{"compound": "a-InGaZnO4", "system": "O atom (neighbours Ga at 1.97 Å (which has 5 O), In at 2.07 Å (5 O), In at 2.08 Å (5 O)), sample 2, generated by quenching, no defect introduced, smeared by 1 eV, energy axis anchored to the peak position measured for ZnO", "method": "r2SCAN with half a core hole", "remark": "such values missed their lab check; a learned potential made the glass", "O K-edge XANES onset energy at σ = 0.25 Mb [eV]": 531.20, "absorption-weighted mean photon energy ⟨E⟩ at the O K edge from 528 to 548 eV [eV]": 538.76, "O K-edge XANES peak energy (peak 1 of 5) [eV]": 533.2, "energy position of oxygen K-edge XANES peak 2 of 5 [eV]": 534.5, "O K-edge XAS peak energy E_peak (3rd of 5) [eV]": 535.7, "O K-edge XAS peak position (4th of 5 peaks) [eV]": 541.0}